Compound; System; Method; Remark; Result
free pair of neutral fluorine and rubidium atoms; lowest electronic state found, relative to the separated-atom limit; scalar-relativistic CCSD(T); not checked against measurements; "interaction energy (1 Å apart) 50.06 eV; interaction energy (1.1 Å apart) 30.88 eV; interaction energy (1.2 Å apart) 19.27 eV; interaction energy (1.3 Å apart) 11.76 eV; interaction energy (1.4 Å apart) 6.545 eV; interaction energy (1.5 Å apart) 2.780 eV"
gas-phase dissociative ionization e⁻ + TiCl4(OMe2) → TiCl3(OMe2) + Cl⁺ + 2 e⁻; -; B2GP-PLYP-D3(BJ)//ωB97X-D3(BJ); not checked against measurements; thermochemical threshold energy at 0 K 16.13 eV
amorphous Al2O3 with 7.2 OH per nm², carrying the product of Mo(C6H6)2 → Mo(C6H6)* + C6H6; reaction Mo(C6H6)* + H2 → MoH(C6H6)* + H* (with that H on an atom that held the fragment), 1.11 nm² cell, gas at 10 Pa; transition-state theory on rev-vdW-DF2//r2SCAN+rVV10; "not checked against measurements; a lower path may exist; one patch of a glass that a learned potential made; the precursor's own reaction is doubtful; the saddle may be that of another motion; the slab has a lower form; with estimated vibrations"; log10 of the rate constant of the reaction from the adsorbed state in s⁻¹ (250 °C) -5.8
non-crystalline In–Ga–Zn oxide with [In]:[Ga]:[Zn] = 3:2:1; "In atom (neighbours O at 2.08, 2.13, 2.21, 2.21 and 2.27 Å; nearest metal Zn at 3.30 Å; 5.21 Å from the defect) at an O vacancy holding two H (charge +1; as H2; the missing O was bonded to 2 In, 1 Ga and 1 Zn; nearest metals Ga at 2.0 Å, Zn at 2.6 Å, In at 2.8 Å, In at 3.1 Å and In at 3.6 Å)"; LAK on r2SCAN geometries; "a learned potential made the glass; it may ionize in a larger cell; this form is never the stable one in HSE06"; "net s spin on the atom (in its PAW sphere) 0.014 electrons; net p spin on the atom (in its PAW sphere) 0.006 electrons; net d spin on the atom (in its PAW sphere) 0.001 electrons"
non-crystalline In–Ga–Zn oxide with [In]:[Ga]:[Zn] = 1:1:2; "In atom (bonded to 6 O; 3.49 Å from the defect) at an O vacancy (charge +2; the missing O was bonded to 2 Ga and 1 Zn; nearest metals Ga at 1.7 Å, Zn at 1.9 Å, Ga at 1.9 Å, Zn at 3.3 Å and In at 3.3 Å)"; r²SCAN; "such values missed their lab check, which had only other elements; a learned potential made the glass; the structure isn't a minimum in HSE06; includes a lasting rearrangement of the glass"; "quadrupole coupling C_Q of ¹¹⁵In 134 MHz; field-gradient asymmetry η 0.31"
hydrogenated amorphous silicon carbide (SiC:H) with 42% H (modelled as Si40C44H60); reaction Si-C + NH3 → Si-NH2 + H-C of one molecule with one Si-C bond, at one 1.9 Å bond picked as typical, with the attacked Si bonded to 4 C, and the leaving C to 2 H and 2 Si at angles of 106°, 108° and 109° to the bond; transition-state theory on r2SCAN+rVV10; "not checked against measurements; the glass is a bond-switching model; no tunnelling or back reaction"; "log10 of the prefactor in s⁻¹ (including the zero-point term, 25 °C) 13.5; log10 of the rate constant in s⁻¹ (once the molecule is beside the bond, 400 °C) -14.6; log10 of the rate per bond in s⁻¹ (in equilibrium with the gas at 1 bar, 400 °C) -22.4; log10 of the prefactor in s⁻¹ (including the zero-point term, 400 °C) 12.8; log10 of the rate constant in s⁻¹ (once the molecule is beside the bond, 900 °C) -3.1; log10 of the rate per bond in s⁻¹ (in equilibrium with the gas at 1 bar, 900 °C) -10.5"
cassiterite (SnO₂); F at an interstitial site (Fᵢ); r²SCAN; the guest may have taken a host atom's site; distance from the F atom to its nearest neighbour, Sn (charge +1) 2.17 Å
Si(OSiH₃)(OH)₂–OSiH₃ + H2O (aqueous Si–O cleavage assisted by HF, SiO₂ cluster model); associative pathway, 3 additional explicit waters, etchant concentration 1 mol/L; ωB97M-V/SMD//B3LYP-D4; this method missed its lab check; Gibbs energy of the product complex relative to the separated reactants (25 °C) 38.2 kJ/mol
single-layer NbOBr₂ with the NbOI₂-type structure; subjected to +4% biaxial strain, after structural optimization of a polar input geometry; LDA; not checked against measurements; "lattice constant along the metal-oxygen chain axis 3.966 Å; lattice constant along the halogen-bridged axis 7.179 Å; thickness between its outer atomic planes 4.07 Å; metal dimerization (long minus short metal-metal distance across the halogen bridges) 1.028 Å; in-plane 2D polarization 190 pC/m; effective charge of a metal atom over its polar displacement 9.1 e"
the gas-phase dissociative ionization e⁻ + GaH2(OEt) → GaH2⁺ + OEt + 2 e⁻; -; B2GP-PLYP-D3(BJ)//ωB97X-D3(BJ); "not checked against measurements; a structure keeps a stray imaginary mode"; thermochemical threshold energy at 0 K 11.04 eV
aqueous cleavage of the Si-N bond of Si(NH2)2F-NHSiH3 (a cluster model of silicon nitride) by HO2⁻ (keeping its O-O bond); associative pathway, 3 additional explicit waters, etchant concentration 1 mol/L; r2SCAN-D4/SMD//B3LYP-D4; "this method missed its lab check; in ωB97M-V/SMD it lies below a neighboring minimum, so is no barrier from that side"; Gibbs energy of the second transition state relative to the separated reactants (H transfer, 25 °C) 11.8 kJ/mol
a-SiO₂ with a surface OH coverage of 4.1 per nm²; "reaction O-[C3H9Si]* + RuCp2 → O-Ru(C5H5)* + [C3H9Si]C5H5 (RuCp2 = bis(cyclopentadienyl)ruthenium) at a full inhibitor layer of (dimethylamino)trimethylsilane (bound by SiMe3(NMe2) + H* → SiC3H9* + C2H7N; 2.8 per nm²), at a gas pressure of 10 Pa, in a 1.45 nm² simulation cell"; transition-state theory on optB88-vdW//r2SCAN+rVV10; "not checked against measurements; a higher saddle may lie on the way; one patch of a glass that a learned potential made; the slab has a lower form; with estimated vibrations"; "log10 of the net rate per site in s⁻¹, ignoring competing reactions (150 °C) -39.7; log10 of the net rate per site in s⁻¹, ignoring competing reactions (250 °C) -32.2; log10 of the net rate per site in s⁻¹, ignoring competing reactions (350 °C) -27.2"
polar orthorhombic (Pca21) HfO2 with La on 12.5% of the cation sites, Ti on 6.25% of the cation sites and compensating vacancies on 3.12% of the O sites; stress-free, one quasi-random Hf26La4Ti2O62 cell, lowest unconstrained path found for polarization reversal in 32 formula units; HSE06 on r2SCAN+rVV10 geometries; "not checked against measurements; the polar phase is strongly distorted; its saddle is one of uniform reversal"; switching barrier 23.2 meV per formula unit
SrTiO₃ (perovskite, 8 f.u. cell, 5 Ca in place of Sr); one quasi-random cell, stress-free, space group Pm; r2SCAN+rVV10; not checked against measurements; "share of O in the valence band edge 0.96; share of Ti in the conduction band edge 0.94"
gas-phase dissociation hfac → CF3CCHC(O)CF3 + O; parent molecule: the neutral radical of the hexafluoroacetylacetonato ligand; PBE0-D3(BJ)//ωB97X-D3(BJ); not checked against measurements; bond dissociation energy at 0 K 5.34 eV
free pair of neutral niobium and tungsten atoms; lowest state found, impact parameter b = 0, vs. Ecm; scalar-relativistic LDA; "not checked against measurements; lacks spin-orbit coupling, which matters here"; "distance of closest approach (at 1 eV) 1.592 Å; distance of closest approach (at 3 eV) 1.558 Å; distance of closest approach (at 10 eV) 1.476 Å; distance of closest approach (at 30 eV) 1.342 Å; distance of closest approach (at 100 eV) 1.139 Å"